DFT results

formula, space group, functional, remark, "energy of mixing ΔE_mix (reference states: BaO and SrO, both in space group Fm-3m) [meV per atom]"
BaSrO2, P4/mmm, SCAN, doubtful: it includes the strain energy of another functional's geometry, 59.74